{"compound": "α-elemental iron", "method": "LDA", "N(E_F) [states/eV per atom]": 1.024, "average Fermi velocity [10⁵ m/s]": 4.268, "spin polarization P close to the Fermi level [%]": 32.86, "Voigt–Reuss–Hill shear modulus [GPa]": 118.5, "Hill-averaged Young's modulus [GPa]": 307.5, "elastic tensor component C11 [GPa]": 361.8, "expt.": "shear modulus 81 GPa (298 K), Young's modulus 211.4 GPa (293 K, soft iron), C11 237 GPa (α, single crystal)"}
{"compound": "rhodium aluminide", "space_group": "P-6m2, hexagonal", "system": "using the RhCo cell parameters", "method": "PBEsol", "N(E_F) [states/eV per atom]": 0.570, "average Fermi velocity [10⁵ m/s]": 6.236}
{"compound": "Pb2CGe", "space_group": "R3m, rhombohedral", "system": "strained +3.6% in shear between [0001] and [1-100]", "method": "PBEsol", "N(E_F) [states/eV per atom]": 0.254, "strain energy per atom [meV atom⁻¹]": 2.204, "tangential stress [GPa]": 0.754}
{"compound": "Mn-Pd compound MnPd", "space_group": "P-6m2, hexagonal", "method": "RPBE", "remark": "not the ground state", "N(E_F) [states/eV per atom]": 0.517, "spin polarization P close to the Fermi level [%]": -36.33, "max. atomic spin moment m_s [Bohr magnetons]": 3.916, "energy relative to the CsCl-type phase [meV atom⁻¹]": 164.5, "expt.": "MnPd (CuAuI type, P4/mmm): ordered moment 4.4 μB (for Mn, 298 K, neutron diffraction)"}
{"compound": "Hf-Co compound HfCo2", "space_group": "Fd-3m, cubic", "method": "LDA", "N(E_F) [states/eV per atom]": 1.374, "max. atomic spin moment m_s [Bohr magnetons]": 0.000}
{"compound": "WMn", "space_group": "Cmmm", "method": "PBE", "N(E_F) [states/eV per atom]": 0.821, "average Fermi velocity [10⁵ m/s]": 4.562, "spin polarization P close to the Fermi level [%]": 38.67, "max. atomic spin moment m_s [Bohr magnetons]": 1.571}
{"compound": "L11 NiCu", "space_group": "R-3m, rhombohedral", "method": "PBEsol", "N(E_F) [states/eV per atom]": 0.787, "average Fermi velocity [10⁵ m/s]": 3.847}
{"compound": "CuPH4", "space_group": "Cmmm, orthorhombic", "system": "under 4 GPa", "method": "optB86b-vdW", "N(E_F) [states/eV per atom]": 0.144}